Computed values

## 5-layer stack of WS2 in AbA BcB AbA BaB CbC stacking, site letters run upward through the stack, cations lowercase and anions uppercase
rev-vdW-DF2 results
remark: not checked against measurements
spacing between the facing atomic planes of layers 1 and 2 (from the bottom): 3.051 Å
spacing between the facing atomic planes of layers 2 and 3 (from the bottom): 3.050 Å
spacing between the facing atomic planes of layers 3 and 4 (from the bottom): 3.055 Å
spacing between the facing atomic planes of layers 4 and 5 (from the bottom): 3.051 Å

## 5-layer stack of BN in Ab Ba Ac Ba Ab stacking, site letters run upward through the stack, cations lowercase and anions uppercase
LDA results
remark: not checked against measurements
spacing between the facing atomic planes of layers 1 and 2 (from the bottom): 3.247 Å
spacing between the facing atomic planes of layers 2 and 3 (from the bottom): 3.229 Å
spacing between the facing atomic planes of layers 3 and 4 (from the bottom): 3.229 Å
spacing between the facing atomic planes of layers 4 and 5 (from the bottom): 3.247 Å

## 4-layer-thick MoS2 film with an AbA/CaC/AbA/BaB layer sequence, site letters run upward through the stack, cations lowercase and anions uppercase
r2SCAN+rVV10 results
spacing between the facing atomic planes of layers 1 and 2 (from the bottom): 3.100 Å
spacing between the facing atomic planes of layers 2 and 3 (from the bottom): 3.093 Å
spacing between the facing atomic planes of layers 3 and 4 (from the bottom): 3.118 Å

## 5-layer stack of WSe2 in AbA CaC BcB CbC BaB stacking, site letters run upward through the stack, cations lowercase and anions uppercase
optB86b-vdW results
remark: not checked against measurements
spacing between the facing atomic planes of layers 1 and 2 (from the bottom): 3.198 Å
spacing between the facing atomic planes of layers 2 and 3 (from the bottom): 3.198 Å
spacing between the facing atomic planes of layers 3 and 4 (from the bottom): 3.188 Å
spacing between the facing atomic planes of layers 4 and 5 (from the bottom): 3.199 Å